DFT results

single Rh adatom on a pseudomorphic Rh monolayer on Ru(0001) by transition-state theory on PBEsol with r²SCAN+rVV10's prefactor (remark: not checked against measurements; the added element's arrangement is assumed) => single-path hopping rate in the most favourable direction at 25 °C 2.2e+09 s⁻¹, single-path hopping rate in the most favourable direction at 100 °C 8.5e+09 s⁻¹, single-path hopping rate in the most favourable direction at 250 °C 4e+10 s⁻¹, single-path hopping rate in the most favourable direction at 400 °C 9.6e+10 s⁻¹
single Pt atom on pristine α-Al<sub>2</sub>O<sub>3</sub>(0001) by transition-state theory on rev-vdW-DF2 with r²SCAN+rVV10's prefactor (remark: the same calculation in r2SCAN+rVV10 missed its lab check on barriers) => single-path hopping rate in the most favourable direction at 25 °C 240 s⁻¹, single-path hopping rate in the most favourable direction at 100 °C 25000 s⁻¹, single-path hopping rate in the most favourable direction at 250 °C 4.7e+06 s⁻¹, single-path hopping rate in the most favourable direction at 400 °C 8.8e+07 s⁻¹
a single W adatom on Mo(110) with Ni in a quarter of its top layer by transition-state theory on PBEsol with r²SCAN+rVV10's prefactor (remark: not checked against measurements; the added element's arrangement is assumed) => single-path hopping rate in the most favourable direction at 25 °C 1.8e-10 s⁻¹, single-path hopping rate in the most favourable direction at 100 °C 5.2e-06 s⁻¹, single-path hopping rate in the most favourable direction at 250 °C 0.61 s⁻¹, single-path hopping rate in the most favourable direction at 400 °C 400 s⁻¹
single Mg adatom on a clean TiN(111) slab terminated by Ti by transition-state theory on rev-vdW-DF2 (remark: the same calculation in r2SCAN+rVV10 missed its lab check on barriers; the program warned about an electronic state; only a scale, as the barrier is under 3 kT) => single-path hopping rate in the most favourable direction at 25 °C 3.2e+11 s⁻¹, single-path hopping rate in the most favourable direction at 100 °C 4.7e+11 s⁻¹, single-path hopping rate in the most favourable direction at 250 °C 7.3e+11 s⁻¹, single-path hopping rate in the most favourable direction at 400 °C 9.4e+11 s⁻¹
one gold atom adsorbed on the bare (0001) face of β-phase Si<sub>3</sub>N<sub>4</sub> by transition-state theory on r²SCAN+rVV10 (remark: this method missed its lab check on barriers; the surface is metastable, as it has a lower form) => single-path hopping rate in the most favourable direction at 25 °C 2e-15 s⁻¹, single-path hopping rate in the most favourable direction at 100 °C 6.1e-10 s⁻¹, single-path hopping rate in the most favourable direction at 250 °C 0.0011 s⁻¹, single-path hopping rate in the most favourable direction at 400 °C 3.2 s⁻¹
single Si adatom on θ-TaN(0001), with a full layer of NH in the places of the next N by transition-state theory on r²SCAN+rVV10 (remark: this method missed its lab check on barriers; the program warned about an electronic state; the slab's magnetism may be an artefact; an idealized termination; the prefactor is assumed, and may be tenfold off) => single-path hopping rate in the most favourable direction at 25 °C 1.6 s⁻¹, single-path hopping rate in the most favourable direction at 100 °C 700 s⁻¹, single-path hopping rate in the most favourable direction at 250 °C 740000 s⁻¹, single-path hopping rate in the most favourable direction at 400 °C 3.8e+07 s⁻¹
single Ru adatom on the Co(0001) surface whose outermost layer is one-quarter Au by transition-state theory on r²SCAN+rVV10 with RPBE's prefactor (remark: not checked against measurements; the added element's arrangement is assumed) => single-path hopping rate in the most favourable direction at 25 °C 0.32 s⁻¹, single-path hopping rate in the most favourable direction at 100 °C 130 s⁻¹, single-path hopping rate in the most favourable direction at 250 °C 110000 s⁻¹, single-path hopping rate in the most favourable direction at 400 °C 5e+06 s⁻¹
one adsorbed nickel atom on a dimerized Si(100)-(2×1) surface whose dimer atoms each carry a single chlorine atom by transition-state theory on rev-vdW-DF2 with r²SCAN+rVV10's prefactor (remark: the same calculation in r2SCAN+rVV10 missed its lab check on barriers; it lies within the top layers, so is no ordinary adatom) => single-path hopping rate in the most favourable direction at 25 °C 2.1e-06 s⁻¹, single-path hopping rate in the most favourable direction at 100 °C 0.012 s⁻¹, single-path hopping rate in the most favourable direction at 250 °C 230 s⁻¹, single-path hopping rate in the most favourable direction at 400 °C 53000 s⁻¹
individual ruthenium adatom on a two-monolayer pseudomorphic copper film on Ir(111) by transition-state theory on RPBE with r²SCAN+rVV10's prefactor (remark: not checked against measurements; the adatom is metastable, as it's lower once it enters or rearranges the surface; it's partly embedded in the top layer; the added element's arrangement is assumed) => single-path hopping rate in the most favourable direction at 25 °C 1.9e+11 s⁻¹
a single Cu adatom on one layer of pseudomorphic Pd on W(110) by transition-state theory on RPBE with r²SCAN+rVV10's prefactor (remark: not checked against measurements; the added element's arrangement is assumed) => single-path hopping rate in the most favourable direction at 25 °C 5.1e+08 s⁻¹, single-path hopping rate in the most favourable direction at 100 °C 2.6e+09 s⁻¹, single-path hopping rate in the most favourable direction at 250 °C 1.7e+10 s⁻¹, single-path hopping rate in the most favourable direction at 400 °C 4.7e+10 s⁻¹
a single Ru adatom on Cu(110) under 3% of biaxial tension by transition-state theory on r²SCAN+rVV10 (remark: not checked against measurements; the adatom is metastable, as it's lower once it enters or rearranges the surface) => single-path hopping rate in the most favourable direction at 25 °C 89000 s⁻¹, single-path hopping rate in the most favourable direction at 100 °C 2.8e+06 s⁻¹, single-path hopping rate in the most favourable direction at 250 °C 1.4e+08 s⁻¹, single-path hopping rate in the most favourable direction at 400 °C 1.2e+09 s⁻¹
individual Mg adatom on the (0001) face of magnesium by transition-state theory on RPBE with r²SCAN+rVV10's prefactor (remark: the same calculation in r2SCAN+rVV10 missed its lab check on barriers; only a scale, as the barrier is under 3 kT) => single-path hopping rate in the most favourable direction at 25 °C 1.2e+12 s⁻¹, single-path hopping rate in the most favourable direction at 100 °C 1.4e+12 s⁻¹, single-path hopping rate in the most favourable direction at 250 °C 1.6e+12 s⁻¹, single-path hopping rate in the most favourable direction at 400 °C 1.7e+12 s⁻¹